First-principles data

At the HSE06 on r2SCAN geometries level, an O atom (bonded to 1 In, 1 Ga and 1 Zn; 3.88 Å from the defect) at interstitial H (charge -1; as a hydroxyl; nearest metals In at 2.6 Å, Zn at 2.6 Å, Ga at 3.0 Å, Ga at 3.0 Å and Ga at 3.1 Å) in low-density amorphous InGaZnO$_{4}$ (5.24 g/cm³) (remark: such values missed their lab check; a learned potential made the glass; metals trap two of the electrons, and in HSE06 such forms are almost never as stable as charge +1) shows a NQCC C_Q for ¹⁷O of -4.06 MHz. At the harmonic transition-state theory on RPBE//rev-vdW-DF2 level, the reaction O2* → 2 O* on Ru(0001) precovered with 2.9 C2H5 per nm² (1.02 nm² cell) (remark: an adsorbed state may be short-lived; it may split as it lands; the layer rearranges into a higher form than its reference, and a lower one may exist; the search may have missed a lower arrangement of the layer; no saddle, as the path falls straight to the products) shows a log10 of the forward rate constant in s⁻¹ at 200 °C of 10.8, a log10 of the forward rate constant in s⁻¹ at 300 °C of 11.3 and a log10 of the forward rate constant in s⁻¹ at 400 °C of 11.6. According to transition-state theory on optB88-vdW//r2SCAN+rVV10, the reaction O-H* + Hf(NMe2)4 → O-Hf(NMe2)3* + HNMe2 (Hf(NMe2)4 = tetrakis(dimethylamido)hafnium) at a full inhibitor layer of trimethoxy(propyl)silane (bound by Si(nPr)(OMe)3 + H* → SiC5H13O2* + CH4O; 2.0 per nm²) on amorphous TiO$_{2}$ surface with an OH density of 4.1 nm⁻² (A = 1.46 nm², P = 10 Pa) (remark: not checked against measurements; from a constrained structure, not a true saddle; one patch of a glass that a learned potential made; other bonds change too; the top may be a constrained point on the way into the layer; with estimated vibrations) has an Arrhenius activation energy of the reaction from the adsorbed state at 250 °C of 0.62 eV, a log10 of the surface reaction rate constant relative to the adsorbed state, k in s⁻¹, T = 250 °C of 3.3, a log10 of the backward rate constant (s⁻¹) at 250 °C of 0.7 and a log10 of the reaction probability per surface collision at 250 °C of -5.1. According to rev-vdW-DF2//r2SCAN+rVV10, the etch step (*O)3SiCl + HF(g) + HF(g) → (*O)3SiF + HCl(g) + HF(g) (HF replacing Cl, with a second HF as the proton's relay) on α-cristobalite SiO$_{2}$(101) with a surface Cl concentration of 4.9 × 10¹⁴ atoms/cm² (1.63 nm² slab model) (remark: r2SCAN+rVV10 missed its lab check on barriers) has an E$_{act}$ (adsorbed reactants → TS) of 1.05 eV, a transition-state energy relative to the separated reactants of 0.50 eV and an activation energy of the reverse reaction starting from the adsorbed products of 1.44 eV. According to r²SCAN, a germanium atom occupying a gallium lattice site adjacent to a nitrogen monovacancy in wurtzite GaN (charge state 0) (remark: such values missed their lab check) has a N 1s core-electron binding energy shift ΔCEBE referenced to defect-free bulk (initial-state model, mean of 3 atoms at a distance of 2.5 Å from the defect centre) of 0.02 eV, a N 1s core-electron binding energy shift ΔCEBE referenced to defect-free bulk (initial-state model, mean of 5 atoms at a distance of 3.2 Å from the defect centre) of 0.16 eV and an initial-state N 1s core-level shift ΔE$_{B}$ with respect to the perfect crystal for the atom at 3.3 Å from the defect centre of 0.16 eV. At the harmonic transition-state theory on r2SCAN+rVV10//rev-vdW-DF2 level, CH₃C(N)(O)N* → CH₃C(O)N* + N* on Cu(111) (remark: the same calculation in rev-vdW-DF2 missed its lab check on barriers) shows a log10 of the forward rate constant in s⁻¹ at 200 °C of 10.5, a log10 of the forward rate constant in s⁻¹ at 300 °C of 11.0, a log10 of the forward rate constant in s⁻¹ at 400 °C of 11.3 and a 300 °C reverse rate constant per site at unit coverages, log10(k/s⁻¹) of -1.3. According to r2SCAN+rVV10//rev-vdW-DF2, the (10-11) surface of Ti5Si3 (P63/mcm) (outer planes as cut: Si/Ti/TiSi/Ti at depths of 0.0/0.1/0.4/0.8 Å) (remark: not checked against measurements) has a specific surface energy (at mid-range chemical potentials) of 2.61 J m-2. At the RPBE//rev-vdW-DF2 level, SiClI(a) → SiCl(a) + I(a) on the (110) face of CsCl-prototype RuSi terminated by both Ru and Si (remark: not checked against measurements) shows a reaction energy at infinite separation of the adsorbed species of -0.28 eV. According to ωB97M-V//ωB97X-D3(BJ), the gas-phase dissociation ZrCl3(OiPr) → ZrCl3 + OiPr (remark: not checked against measurements) has a bond strength (BDE, 0 K) of 5.06 eV. At the harmonic transition-state theory on optB88-vdW//rev-vdW-DF2 level, splitting of chemisorbed CH$_{3}$CCHCCH$_{3}$ into adsorbed CH$_{3}$CCHCCH$_{2}$ and a hydrogen adatom on Al-terminated RuAl(100) (remark: the same calculation in rev-vdW-DF2 missed its lab check on barriers) shows a log10 of the forward rate constant in s⁻¹ at 200 °C of 0.5, a log10 of the forward rate constant in s⁻¹ at 300 °C of 2.6, a log10 of the forward rate constant in s⁻¹ at 400 °C of 4.0 and a 300 °C reverse rate constant per site at unit coverages, log10(k/s⁻¹) of 3.9. At the ωB97X-D3(BJ) level, gaseous TiHCl2⁻ (triplet, anion of: dichlorohydridotitanium) shows an interatomic distance d(Ti-H) of 1.811 angstrom, a min. Ti-Cl distance (centre to ligand) of 2.349 angstrom, a maximum centre-to-ligand Ti–Cl distance of 2.363 angstrom, a θ_Cl-Ti-Cl of 129 degrees, a smallest ∠(Cl–Ti–H) of 110 degrees and a largest angle subtended at Ti by Cl and H of 121 degrees. At the DD-PBE0 on HSE06 geometries level, F on O's site next to N on O's site in bixbyite In2O3 (Ia-3) (charge +1, spin 1/2, about C1 symmetry, nucleus: N with 4 In at 2.11 to 2.54 Å, part of the defect and with the most spin) shows an isotropic hyperfine parameter A$_{iso}$ of ¹⁴N of 23.3 MHz, a ¹⁴N dipolar HFCC A$_{dip}$ (A∥ = A$_{iso}$ + 2A_dip) of 37.2 MHz, a C$_{Q}$(¹⁴N) of 5.29 MHz and an integrated spin magnetization in the atom's Voronoi volume of 0.856 electrons. At the PBEsol ΔSCF on r2SCAN+rVV10 geometries level, an N atom (in C2H6N; bonded to 2 C, and to Hf of the surface) of the adsorbed product of the step Hf(NMe2)4 → Hf(NMe2)3* + NMe2* on bare monoclinic-phase HfO$_{2}$ ($\bar{1}$11) substrate (surface coverage 0.76 nm⁻²) (remark: its lab check passed, but had no case like this; the product may have lower forms) shows an E$_{B}$(N 1s) (adsorbate-free surface E$_{vac}$ = 0, calibrated to one experimental line) of 402.30 eV. According to HISS, an antimony atom occupying a nitrogen lattice site in β-Si$_{3}$N$_{4}$ (3-coordinate N site, mean N–Si bond length 1.74 Å, spin-only moments 0 μB (charge +2) and 1 μB (charge +1), charge +2 in a higher-lying local minimum) (remark: it has rearranged away from the named sites; one charge is never the lowest (negative U); such values missed their lab check) has a lattice relaxation energy in charge state +2, starting from the relaxed structure of charge state +1 of 1.37 eV, a mean number of phonons emitted (Huang–Rhys factor) on relaxing in charge state +2 from the charge +1 geometry of 32, an effective harmonic phonon energy of the q = +2 potential energy curve in the +2/+1 configuration coordinate diagram of 38 meV, a lattice relaxation energy in charge state +1, starting from the relaxed structure of charge state +2 of 1.27 eV, a mean number of phonons emitted (Huang–Rhys factor) on relaxing in charge state +1 from the charge +2 geometry of 31 and an effective harmonic phonon energy of the q = +1 potential energy curve in the +2/+1 configuration coordinate diagram of 36 meV. At the ωB97M-V//ωB97X-D3(BJ) level, the gas-phase DEA pathway from WCl$_{4}$(NH$_{2}$) to the fragment anion NH$_{2}$⁻ and its neutral counterpart WCl$_{4}$ (remark: not checked against measurements) shows a thermochemical threshold E$_{th}$(0 K) of 2.37 eV. According to binary-encounter-Bethe (BEB) theory on Hartree-Fock orbitals with an ωB97M-V threshold, gaseous GaH3(OH2) (name: aquatrihydridogallium) (remark: not checked against measurements) has a peak total electron-impact ionisation cross-section of 6.75 Å² and an electron energy at which the ionization cross section peaks of 74 eV. At the r²SCAN level, NiAl (CsCl prototype), Σ5 (310)[001] symmetric tilt GB, Ag on Ni site (one solute per 0.78 nm² of boundary area) (remark: not checked against measurements; the host has moments that may be an artifact) shows an effect of solute on work of separation, per solute atom, Rice-Wang (positive = cohesion-enhancing, negative = embrittling), ground-state solute site on either fracture surface of -1.19 eV, a solute-induced change in work of separation, with the solute at its most stable site on either fracture surface of -0.25 J m-2 and a free surface segregation energy E$_{seg}$ (bulk NiAl substitutional reference, solute in its lowest-energy site on either fracture surface, exothermic negative) of -2.00 eV. According to ωB97M-V//ωB97X-D3(BJ), the gas-phase dissociative ionization e⁻ + SiMe(OH)2 → Si(OH)2 + CH3⁺ + 2 e⁻ (remark: not checked against measurements) has a thermochemical threshold E$_{th}$(0 K) of 11.31 eV. At the r2SCAN + T-matrix and Boltzmann transport level, a magnesium atom occupying an aluminum lattice site in zincblende AlAs (F$\bar{4}$3m) (defect charge -1, carrier-phonon scattering not included) (remark: this method missed its lab check on dopants that give free carriers; the defect's scattering is probably a little low) shows a defect density required to reduce the lattice thermal conductivity by 10% at 300 K of 8.7e+18 per cm³ and a defect density required to reduce the lattice thermal conductivity by 50% at 300 K of 1.3e+20 per cm³. According to r2SCAN+rVV10, a stack of α-In2Se3-type In2S3 (fourfold side down), α-In2Se3-type In2S3 (fourfold side up) and α-In2Se3-type In2S3 (fourfold side down) (bottom to top) in AbBcA BcAaB AbBcA stacking (sites labeled bottom to top, uppercase for anions and lowercase for cations) (remark: not checked against measurements) has a lattice const. (fixed to the 1L value) of 3.868 angstrom, a magnitude of the electrostatic potential step across a lone α-In2Se3-type In2S3 layer on this lattice of 1.64 V, an interlayer binding energy per interface of 15.86 meV/Å^2, a ΔV (top vacuum − bottom vacuum) of -1640.6 mV and an out-of-plane 2D polarization (positive upward) of -14.526 pC/m. At the HSE06 + Boltzmann transport with a constant mean free path level, InNbS$_{2}$ (P$\bar{6}$m2) (r²SCAN geometry) (remark: not checked against measurements) shows an orbital contribution to the transverse MR ratio (3-axis avg., B·λ = 100 T·nm) of 1.4 %, an orbital contribution to the transverse MR ratio (3-axis avg., B·λ = 1000 T·nm) of 39 %, an orbital Δρ/ρ (B ∥ I, three-axis average, Bℓ = 100 T nm) of 0.41 % and an orbital Δρ/ρ (B ∥ I, three-axis average, Bℓ = 1000 T nm) of 8.0 %. According to PBEsol ΔSCF on r2SCAN+rVV10 geometries, a Cl atom (in BCl; bonded to B) of reacted BCl3 (split into BCl (on W) and 2 × Cl (on W)) on uncovered (110) face of tungsten (surface coverage 0.88 nm⁻²) (remark: its lab check passed, but had no case like this; other products may be lower) has a Cl 2p3/2 BE (vs. E$_{F}$, one-point calibration to experiment) of 198.51 eV. At the HSE06-D3(BJ)//r2SCAN+rVV10 level, the reaction O-H* + CoCp2 → O-Co(C5H5)* + CpH (first ligand exchange) on hydroxylated α-Al2O3(0001), with 15.3 bridging OH per nm² (1.37 nm² cell) (remark: not checked against measurements; its electronic state is in doubt) shows an E(separated products) − E(separated reactants) of 0.13 eV and a reaction energy from separated reactants to separated products, best site found of -0.25 eV. At the PBEsol on r2SCAN+rVV10 geometries level, an unsupported (101) nanosheet comprising 8 cationic layers of orthorhombic Pca21-Hf$_{0.5}$Zr$_{0.5}$O$_{2}$ (both faces modified, each with 2 × (2 F replacing one O) per 37 Å² cell, Hf and Zr occupying alternate planes, polar along c) (remark: not checked against measurements; includes the effect of the field from its faces' net charge; it may have no barrier to the lower form; only metastable) shows a slab excess energy over the bulk crystal and isolated HF and H$_{2}$O at 0 K, divided by the combined area of both faces of -0.233 J m-2, an energy above the monoclinic bulk (space group P21/c), with HF and H$_{2}$O referenced to the free molecules at 0 K of -11.6 meV per cation and an E(products) − E(reactants) per O replaced by 2 F when the clean slab reacts with HF and liberates H$_{2}$O of -2.371 eV.